{"compound": "Fe5Pt4Ni", "space_group": "Pmmm, No. 47", "method": "PBEsol+DMFT", "largest long-lived d-shell local moment in the paramagnetic state [Bohr magnetons]": 2.498, "largest unscreened (instantaneous) d-shell local moment [Bohr magnetons]": 2.759}
{"compound": "BaIn4Sb2", "space_group": "C2/m, No. 12", "system": "shear strain of +1.5% between the [001] and [010] directions", "method": "GGA-PBEsol", "near-Fermi-level density of states (DOS, window half-width ≈ 0.2 eV) [states/eV per atom]": 0.306, "energy difference ΔE with respect to the unstrained lattice [meV atom⁻¹]": 0.466, "tangential stress [GPa]": 0.324}
{"compound": "Fe6CoPt2Ni", "space_group": "P4mm, No. 99", "system": "at a pressure of 5 GPa", "method": "r²SCAN", "near-Fermi-level density of states (DOS, window half-width ≈ 0.2 eV) [states/eV per atom]": 0.615, "spin polarization near the Fermi level [%]": -58.20, "largest single-site spin moment (m_max) [Bohr magnetons]": 3.259}
{"compound": "MnCoPt6Ni", "space_group": "Fmm2, No. 42", "method": "r²SCAN", "calculated energy band gap [eV]": 0.00}